Calculated properties

| compound | case | theory | nearest-neighbour Ir–Se distance, charge state +2 [Å] | off-centre displacement of the Ir atom at charge +2 [Å] | nearest-neighbour Ir–Se distance, charge state +1 [Å] | off-centre displacement of the Ir atom at charge +1 [Å] | nearest-neighbour Ir–Se distance, charge state 0 [Å] | off-centre displacement of the Ir atom at charge 0 [Å] |
|---|---|---|---|---|---|---|---|---|
| ZnSe | Ir at the Zn position | DD-RSH-CAM | 2.37 | 0.08 | 2.40 | 0.01 | 2.48 | 0.02 |